When the (101) surface of MgLa2Cu2 (P4/mbm) (7.0 Å film) is calculated with r²SCAN, the calculated band gap Eg is 0.00 eV.
We ran PET-MAD-S 1.6 (machine-learned potential) on Zr3MoW (Cmcm) and found that its GH is 14.86 GPa, its Hill-averaged Young's modulus is 42.31 GPa, its highest zone-center phonon frequency of the computed cell is 193.4 cm-1, its ΔH_mix relative to Zr3W2 (I4/mmm) and Zr3Mo2 (I4/mmm) is 4.567 meV/atom, its ν (Hill average) is 0.424 and its polycrystalline longitudinal sound velocity is 3.488 km/s.
When Mo substituting for Cu in delafossite LaCuO2 (R-3m) (1 in 8) is calculated with r²SCAN+rVV10, the total spin magnetic moment of the cell is 5 μ_B.
When the (010) surface of La2CuSn6 (Amm2) (4.5 Å film) is calculated with GGA-PBEsol, the γ_surf is 0.85 J/m².